{"compound": "Gd4GaSbS9", "space_group": "Aea2", "method": "HSEsol", "heat of formation [eV atom⁻¹]": -1.76}
{"compound": "perovskite YTiO3", "space_group": "Pnma", "method": "B3LYP", "heat of formation [eV atom⁻¹]": -3.60}